Within GGA-PBEsol, Zn<sub>6</sub>MgTe<sub>7</sub> [R3m] is found to have a direction-averaged hole mass m<sub>h</sub> (harmonic mean) of 0.223 mₑ, a polycrystalline shear modulus in the Voigt-Reuss-Hill approximation of 21.19 GPa, a modulus of elasticity (Hill average) of 55.37 GPa, an elastic stiffness constant C<sub>11</sub> of 81.24 GPa and an elastic stiffness constant C<sub>12</sub> of 32.94 GPa. Within r²SCAN, dicobalt nitride (Co<sub>2</sub>N) [Pnnm] (+2.4% biaxial strain in the (001) plane) is found to have a d<sub>max</sub> from Co to its first coordination shell of 1.895 angstrom and a lattice strain perpendicular to the (001) planes of -2.269 %. IrNaCs<sub>2</sub>Cl<sub>6</sub> [Fm-3m] (+0.8% uniaxial strain along [110]) was studied in GGA-PBEsol, where its E(ε) − E(0) equals 0.162 meV atom⁻¹ and its uniaxial stress σ (positive in tension) equals 0.243 GPa. Within PET-OMat-S (machine-learned potential), PdSc<sub>3</sub> [Immm] is found to have a highest Γ-point phonon frequency of the simulation cell of 237.6 1/cm. MoTiCAs [P6<sub>3</sub>mc] was studied in HSE12+SOC, where its mean density of states in a window of roughly ±0.2 eV centred on E<sub>F</sub> equals 0.345 states/eV per atom. Within r²SCAN+D3(BJ)-ATM, cadmium sulfide (CdS) [R3m] is found to have a frequency of the lowest Γ-point optical mode (negative values denote imaginary frequencies) of 37.53 1/cm, an average high-frequency dielectric constant of 5.426 and a long-wavelength refractive index n<sub>∞</sub> averaged over polarisation directions of 2.329. In experiments on CdS (P63mc), the electronic permittivity is 5.3. In experiments on CdS (greenockite, P63mc), the refractive index is 2.506 (at 589 nm). Within PET-OMat-S (machine-learned potential), Ta2Nb2GeSi [P4mm] is found to have a bulk modulus B<sub>0</sub> of 184 GPa. Within GGA-PBEsol, Li2AcInSe3S [Cm] is found to have a transverse sound velocity v<sub>t</sub> of the polycrystalline aggregate of 2.098 km s⁻¹ and an elastic Debye temperature θ<sub>D</sub> of 243.0 K.